Computed values

crystal, space group, theory, remark, Pugh's ratio B/G, longitudinal sound velocity [km/s], sound velocity vT (shear mode) [km/s], average speed of sound [km/s], Debye temperature TD [K], κ_min [W m⁻¹ K⁻¹]
K2Dy4Cu4Se9, No. 12, DFT-r2SCAN, -, 1.68, 3.83, 2.21, 2.45, 254, 0.55
1T-chromium diselenide, -, r²SCAN+rVV10, "metallic, and in good metals electrons carry most of the heat", 2.16, 3.73, 1.99, 2.23, 243, 0.58
Ni8RhSe8, Fm-3m, DFT-r2SCAN, "metallic, and in good metals electrons carry most of the heat", 2.58, 4.82, 2.44, 2.73, 316, 0.82
C9H18ClN, No. 4, r²SCAN+rVV10, -, 2.76, 3.99, 1.97, 2.21, 328, 1.1